Computed values

| formula | space group | system | functional | remark | result |
|---|---|---|---|---|---|
| (2×2)-O_hcp/Ru(0001) at θ_O = 0.25 | - | surface O atom (bonded to 3 Ru, and to Ru of the adsorbate; 0.1 Å above the adsorbate-free surface's top heavy atom) beside reacted (benzene)(1,3-cyclohexadiene)ruthenium (split into C6H8Ru (on O and Ru) and C6H6 (with no bond to the surface)), adsorbate coverage of 0.99 per nm² | r²SCAN on r²SCAN+rVV10 geometries | other products may be lower | ground-state Bader charge of O -0.95 e; Bader atomic charge q(O) in the core-hole final state, hole charge counted -0.69 e |
| MoI4 adsorbed on the Mo(110) surface precovered with 10.7 × 10^14 Si atoms/cm² | - | in-plane cell area 1.12 nm² | rev-vdW-DF2 | an adsorbed state may be short-lived | net atoms-in-molecules (AIM) charge of the adsorbate -0.53 e; adsorption-induced work function change -0.01 eV; highest adsorbate normal-mode frequency (harmonic approximation) 214 1/cm |
| HfF4(100) surface | - | ligand transfer F* + Ti(NMe2)4 → NMe2* + TiF(NMe2)3, which hands NMe2 to a top Hf atom (originally bonded to 6 F), surface area of 1.52 nm² per cell | RPBE//r²SCAN+rVV10 | not checked against measurements | adsorption energy E_ads prior to reaction, with negative values for exothermic adsorption 0.49 eV; reaction energy at infinite separation of both reactants and products -0.27 eV; ΔE from separated reactants to adsorbed products, prior to desorption 0.36 eV; product desorption energy -0.63 eV |
| added nitrogen atom in amorphous Ti35Si22N43 | - | averaged over supercells, no ZPE correction | RPBE on rescaled r²SCAN geometries | not checked against measurements; a most stable site has a host atom moved to another place, and a lower one may have been missed; a learned potential made the glass | solution energy per atom at the most stable site relative to N2 gas -1.38 eV |
| the aqueous cleavage of the Si-N bond of Si(NH2)(OH)2-NH2 (a cluster model of silicon nitride) by HF2⁻ with NH4⁺ | - | 3 further explicit waters, etchant at 1 mol/L, its parts already together, associative path | ωB97M-V/C-PCM//B3LYP-D4 | this method missed its lab check | ΔG(separated reactants → reactant complex) at 25 °C 5.4 kJ mol⁻¹; Gibbs free energy change at 25 °C from the separated reactants to transition state 1 (Si-F bond-forming step) 29.9 kJ mol⁻¹; ΔG of the adduct intermediate with respect to the separate reactants at 25 °C -27.3 kJ mol⁻¹; Gibbs free energy of TS2 (Si–N bond cleavage) relative to the separated reactants at 25 °C -18.7 kJ mol⁻¹; Gibbs free energy of the product complex relative to the separated reactants at 25 °C -29.7 kJ mol⁻¹ |
| boron substituted on a Si site at the CSL interface between C54-type TiSi2(001) and N-terminated TiN(111) | - | one solute per 1.38 nm² of interface, 7:19 surface-cell match, rotation angle 4.2°, TiN under -3.1% and -3.6% in-plane strain, a shortest, c longest | DFT (PBEsol) | the same calculation in r2SCAN missed its lab check; an idealized interface, with no sites tried inside the TiN; may depend strongly on the coverage; the conductor would break within itself first; the fracture surfaces are metastable | Δ(2γ_int) per solute atom in the Rice-Wang model, solute on the TiSi2 fracture surface (negative = embrittling) -0.44 eV |
| amorphous Ga-Zn mixed oxide with a molar Ga-to-Zn ratio of 2:1 | - | O atom (bonded to 2 Ga and 1 Zn at 1.83 to 1.98 Å) (the lower in coupling of 2 such), defect-free, melt-quenched sample 8 | LAK on r²SCAN geometries | such values missed their lab check; a learned potential made the glass; the sign means little, as η is near 1 | C_Q(¹⁷O) -5.37 MHz |
| MoSi2 | P6222, hexagonal | C40 crystal, shear plane (0001), shear direction [01-10], cell otherwise free to relax | DFT (r2SCAN) | treated as a metal, though r2SCAN gives it a small gap | small-strain shear modulus 157 GPa |